DFT results

We ran LAK on r2SCAN geometries on an O atom (bonded to 1 In and 2 Ga; 2.82 Å from the defect) at an O vacancy holding one H (charge +1; as H on metal; the missing O was bonded to 3 In and 1 Zn; nearest metals Zn at 2.1 Å, In at 2.1 Å, In at 2.6 Å, In at 2.8 Å and Ga at 3.0 Å) in InGaZnO₄ (amorphous) (remark: such values missed their lab check; a learned potential made the glass; the structure isn't a minimum in HSE06) and found that its ¹⁷O quadrupole coupling constant (C_Q) is 5.10 MHz.